Computed values

Compound; Symmetry; Case; Functional; Remark; Result
HfTi2O6; P-31m; -; HSE06+BSE; -; "binding energy of the lowest direct exciton 0.634 eV; energy of the lowest bright exciton 4.033 eV; refractive index at 589 nm with excitons 2.461"
orthorhombic SnZnInLa; Pmmm; -; HSE06 hybrid DFT; doubtful: it includes the strain energy of another functional's geometry; energy of formation -0.51 eV/atom
γ-MoC; P-6m2; ε_biax = -2% in the (0001) plane; PET-OMAD-S (machine-learned potential); without LO-TO splitting; top optical phonon 609 cm-1
hexagonal SnGaV4C2; P-6m2; -; DFT-LDA; -; volume 12.0 Å³/atom
tetragonal InP; P4_2/mnm; -; DFT (PBEsol); -; energy relative to the zinc blende structure 69.03 meV/atom
Cu2CdSnSe2Te2; Fmm2; -; r2SCAN meta-GGA; -; volume 27.3 Å³/atom
monoclinic Hg3PbSe2Te2; Cm; -; DFT-LDA; -; volume 30.5 Å³/atom
tetragonal BaGeN2; P4/nmm; -; r²SCAN+rVV10; -; volume 15.3 Å³/atom
cubic RhRuP; F-43m; -; SOGGA; -; volume 13.6 Å³/atom
hexagonal Ta2ZrSiC2; P6_3mc; keeping the ZrTa2AlC2 lattice; DFT (PBEsol); -; phonon-limited resistivity at 300 K 64.1 μΩ cm
CaAl2TiO6; R-3; -; rigid-ion Morse (force field); -; "elastic constant C44 46.03 GPa; Poisson's ratio (Hill average) 0.292; longitudinal speed of sound in a polycrystal 7.873 km/s; transverse speed of sound in a polycrystal 4.264 km/s; elastic Debye temperature 626.5 K"
BaGaInS4; P4/nbm; -; DFT (PBEsol); without LO-TO splitting; top optical phonon 363 cm-1
GaAl4P5; R3m; -; AM05; doubtful: it includes the strain energy of another functional's geometry; energy of formation -0.51 eV/atom
trigonal Ga2Pt2YSr; P-3m1; -; MACE-MPA-0 (machine-learned potential); -; "shear modulus (Hill average) 27.16 GPa; Young's modulus (Hill average) 71.98 GPa; elastic constant C11 134.3 GPa; elastic constant C12 76.24 GPa; elastic constant C13 45.35 GPa; elastic constant C33 69.43 GPa"
Hf8Pd; I4/mmm; at 3 GPa; r2SCAN meta-GGA; -; "lattice constant a 10.64 Å; lattice constant c 3.258 Å; density 13.81 g/cm³; mean distance to the nearest neighbour 2.946 Å; mean distance from the Hf site to its 14 nearest neighbours 3.194 Å"
trigonal TiKCsF6; P312; -; DFT (PBEsol); doubtful; hole mass (harmonic mean over directions) 3.656 m_e